* ZnTeCl (P21/m): DFT-LDA (remark: without LO-TO splitting) highest zone-center phonon frequency 320 cm⁻¹
* CuCoSi2 (Pmn21, orthorhombic), at the lattice parameters of CoCuGe2: DFT (PBE) calculated band gap 0.00 eV
* InGa5P6 (P3m1), +3.6% shear strain between [1-100] and [11-20]: PBE0@PBE calculated smallest direct gap 2.228 eV
* Ta2W3Nb (Cmm2): LAK density of states within about 0.2 eV of the Fermi level 0.706 states/eV per atom